V2Ru, (0001) film, about 13 Å thick ({111} on the underlying cubic axes), with Cr for the outermost V by LDA -> density of electronic states g(E) within roughly 0.2 eV on either side of the Fermi level 0.846 states/eV per atom
Fe2Co3Pd2 [C2/m] by HISS (remark: doubtful: it relaxed to a cell whose proportions differ from the given one's by over 8%) -> theoretical E$_{gap}$ 0.0 eV
monoclinic Ca$_{2}$GaAl$_{2}$ intermetallic [C2/m, #12], neutral Va$_{Ca}$ (15-fold site), 30-atom cell by PBEsol -> density of electronic states g(E) within roughly 0.4 eV on either side of the Fermi level 0.510 states/eV per atom
TiW4 [I4/m], (110) surface, 10.0 Å film by r2SCAN -> density of electronic states g(E) within roughly 0.2 eV on either side of the Fermi level 0.858 states/eV per atom
monoclinic thallium gold selenide (TlAuSe) [C2/m, #12], P$_{Se}$, 1 in 12 by PET-OMat-S (machine-learned potential) (remark: doubtful: it relaxed to a cell whose proportions differ from the given one's by over 8%) -> substitution energy E$_{sub}$ 1.2 eV
tetragonal BaZn$_{3}$Ga intermetallic [I4mm, #107] by PBEsol -> lowest zone-centre optic mode frequency (negative when imaginary) 60.06 cm^-1
hexagonal CuGeLa$_{3}$S$_{7}$ [P6$_{3}$, #173] by GW (G0W0@HSE06) -> theoretical largest gap near E$_{F}$ 3.084 eV, theoretical E$_{LUMO}$ − E$_{HOMO}$ 3.084 eV; vs experimental value: band gap 2.57 eV (hexagonal, approximate value)
tetragonal MgPt$_{5}$Sn intermetallic [P4/mmm, #123] by PBEsol -> density of electronic states g(E) within roughly 0.4 eV on either side of the Fermi level 0.648 states/eV per atom
monoclinic Ag$_{3}$InO$_{8}$P$_{2}$ [C2/m, #12] by r2SCAN -> electron effective mass 0.46 m_0
monoclinic francium rubidium copper telluride (FrRbCu$_{2}$Te$_{2}$) [Cm, #8], (010) surface, 4.3 Å film by PBEsol -> EA 2.7 eV
linzhiite (FeSi$_{2}$), (110) surface, 7.6 Å film by optB86b-vdW -> density of electronic states g(E) within roughly 0.2 eV on either side of the Fermi level 0.644 states/eV per atom
Mg2Pd3Sn [P-3m1], (11-20) surface, 11.3 Å film by r2SCAN -> theoretical E$_{gap}$ 0.0 eV
orthorhombic osmium bromide (OsBr$_{4}$) [Cmmm, #65], Sb$_{Os}$, 1 in 6 by r2SCAN+rVV10 (remark: doubtful: the moment doesn't fit the electron count, so bands are partly filled on this k-mesh) -> theoretical E$_{LUMO}$ − E$_{HOMO}$ 0.000 eV
tetragonal ClKMoO$_{5}$P [P4/nmm, #129], (100) surface, 6.4 Å film by r2SCAN+rVV10 -> ionization potential 5.2 eV
tetragonal Ru$_{2}$Ni$_{3}$CuAl$_{6}$ intermetallic [P4mm, #99], neutral Cu$_{Ru}$ (site 2 of 2), 48-atom cell, from the pure elements by WC (remark: doubtful: it includes the strain energy of another functional's geometry) -> defect formation enthalpy ΔH$_{f}$ 0.3 eV
monoclinic CaPd$_{6}$Cu$_{6}$ intermetallic [C2/m, #12], neutral Va$_{Pd}$ (site 1 of 3), 26-atom cell, from the pure elements by HSE06 (remark: doubtful: it includes the strain energy of another functional's geometry) -> defect formation enthalpy ΔH$_{f}$ 1.4 eV
rhombohedral Au$_{3}$Cu intermetallic [R$\bar{3}$m, #166], (11$\bar{2}$0) surface, 8.5 Å film by r2SCAN -> mean nearest-neighbour (NN) spacing 2.638 Å, vertical distance between the film's topmost and bottommost nuclei 7.053 Å, minimum atomic pair distance r$_{min}$ 2.526 Å
orthorhombic FeRu$_{3}$Al$_{12}$ intermetallic [Amm2, #38] by B1WC (remark: doubtful: it includes the strain energy of another functional's geometry) -> E$_{mix}$ (ref. FeAl$_{3}$ and RuAl$_{3}$, both P42/mnm) 3.993 meV per atom
rhombohedral lithium iron tin oxide (LiFeSn$_{2}$O$_{6}$) [R3, #146] by LDA+SOC -> maximum atom-resolved spin moment 3.907 μ_B, maximum absolute site-resolved orbital moment m$_{orb}$ 0.020 μ_B
tetragonal WNi$_{8}$ intermetallic [I4/mmm, #139], (001) surface, 3.5 Å film by MEAM (force field) -> specific surface energy 2.0 J m-2
orthorhombic strontium oxide (SrO$_{3}$) [Aea2, #41], (100) surface, 17.6 Å film by HSE06 -> mean nearest-neighbour (NN) spacing 1.696 Å, vertical distance between the film's topmost and bottommost nuclei 16.45 Å, minimum atomic pair distance r$_{min}$ 1.419 Å
tetragonal Mg$_{5}$Ag$_{4}$Cu intermetallic [P4/mmm, #123], (101) surface, 12.6 Å film by HSE12s -> work function Φ 3.7 eV
hexagonal lead oxide (PbO) [P6$_{3}$mc, #186], Sb$_{Pb}$ (site 2 of 2), 1 in 16 by r2SCAN+rVV10 -> lattice constant a 3.967 Å, c-axis lattice parameter 12.12 Å, average of the 4 shortest interatomic distances from the doping site 2.072 Å, volume change per atom -1.353 %
hexagonal titanium niobium germanide (Ti$_{3}$Nb$_{2}$Ge$_{3}$) [P6$_{3}$/mcm, #193], vanadium dopant on a titanium site, 1 in 12 by PBEsol -> substitution energy E$_{sub}$ 1.1 eV